Calculated properties

With RPBE ΔSCF on r2SCAN+rVV10 geometries, we obtain for a surface Ti atom (bonded to H and 8 Si; level with the adsorbate-free surface's top heavy atom) beside reacted GeH4 (split into GeH3 (on Si and Ti) and H (on Si and Ti)) on bare C54-phase TiSi$_2$(001) (coverage 0.64 × 10¹⁴ cm⁻²) (remark: its lab check passed, but had no case like this; the thin slab distorts; the surface is metastable, as it has a lower form; other products may be lower) a core-level Ti 2p3/2 binding-energy shift (relative to the substrate's own line) of 0.50 eV. With PBEsol ΔSCF on r2SCAN+rVV10 geometries, we obtain for a surface Ti atom (bonded to 5 N, and to O of the adsorbate; 0.1 Å below the adsorbate-free surface's top heavy atom) beside intact adsorbed EtOH on bare TiN(100) (coverage 0.86 per nm²) (remark: its lab check passed, but had no case like this) a core-level Ti 2p3/2 binding-energy shift (relative to the substrate's own line) of 0.13 eV.